First-principles data

With PET-OMat-S+D3(BJ) (machine-learned potential), we obtain for Al4Se3S (P3m1, No. 156) a shear modulus (Hill average) of 15.56 GPa, a Young's modulus (Hill average) of 39.77 GPa, an elastic constant C11 of 93.49 GPa, an elastic constant C12 of 28.44 GPa, an elastic constant C13 of 8.68 GPa and an elastic constant C33 of 32.59 GPa.
With PBEsol, we obtain for rock salt SrTe (Fm-3m, No. 225) a shear modulus (Hill average) of 21.77 GPa, a Young's modulus (Hill average) of 54.27 GPa, an elastic constant C11 of 86.25 GPa, an elastic constant C12 of 10.37 GPa and an elastic constant C44 of 14.75 GPa.
Calculations on AlCdInO4 (R3m, No. 160) with SevenNet-0 (machine-learned potential) yield a shear modulus (Hill average) of 34.87 GPa, a Young's modulus (Hill average) of 96.91 GPa, an elastic constant C11 of 191.5 GPa, an elastic constant C12 of 110.0 GPa, an elastic constant C13 of 119.8 GPa and an elastic constant C33 of 246.4 GPa.
With MACE-MPA-0 (machine-learned potential), we obtain for ErNi4Ag (F-43m) a shear modulus (Hill average) of 64.54 GPa, a Young's modulus (Hill average) of 168.6 GPa, an elastic constant C11 of 217.1 GPa, an elastic constant C12 of 109.2 GPa, an elastic constant C44 of 72.76 GPa and a Poisson's ratio (Hill average) of 0.306.
With PET-OMat-S (machine-learned potential), we obtain for MgTl2C2 (P-3m1, No. 164) a shear modulus (Hill average) of 8.86 GPa, a Young's modulus (Hill average) of 25.20 GPa, an elastic constant C11 of 105.7 GPa, an elastic constant C12 of 67.57 GPa, an elastic constant C13 of 27.39 GPa and an elastic constant C33 of 64.93 GPa.
With SevenNet-l3i5 (machine-learned potential), we obtain for rock salt YSb (Fm-3m, No. 225) a shear modulus (Hill average) of 28.68 GPa, a Young's modulus (Hill average) of 74.38 GPa, an elastic constant C11 of 144.7 GPa, an elastic constant C12 of 19.18 GPa and an elastic constant C44 of 15.92 GPa.
With PET-OMat-S (machine-learned potential), we obtain for Al2NP (P3m1) a shear modulus (Hill average) of 60.00 GPa, a Young's modulus (Hill average) of 152.8 GPa, an elastic constant C11 of 184.1 GPa, an elastic constant C12 of 59.88 GPa, an elastic constant C13 of 73.15 GPa and an elastic constant C33 of 244.3 GPa.
Calculations on Ge2Si3C3Sn2 (R3m, No. 160) with MACE-MPA-0 (machine-learned potential) yield a shear modulus (Hill average) of 37.05 GPa, a Young's modulus (Hill average) of 99.49 GPa, an elastic constant C11 of 150.8 GPa, an elastic constant C12 of 83.08 GPa, an elastic constant C13 of 71.11 GPa and an elastic constant C33 of 200.4 GPa.